Task: estimate the r²SCAN+rVV10 result for the reaction MoCl5 → MoCl5* (between the inhibitors) at a full inhibitor layer of butanethiol (bound by BuSH → C4H9S* + ½ H2; 5.6 per nm²), less one molecule per cell, on clean (110) facet of Cu (simulation cell cross-section 1.08 nm²) (remark: not checked against measurements; the inhibitors move aside, over an unknown barrier; the top may be a constrained point on the way into the layer).
Answer: transition-state energy (relative to the separated reactants) -1.32 eV

Q: What does optB88-vdW//r²SCAN+rVV10 give for the reaction [C4H9S]* + ZrCl4 → Cl* + [C4H9S]ZrCl3* at a full inhibitor layer of butanethiol (bound by BuSH → C4H9S* + ½ H2; 6.1 per nm²), less one molecule per cell, on clean (110) facet of W (simulation cell cross-section 1.48 nm²) (remark: not checked against measurements; the reference layer relaxed to a lower form; the top may be a constrained point on the way into the layer)?
A: The transition-state energy (relative to the separated reactants) is 0.34 eV.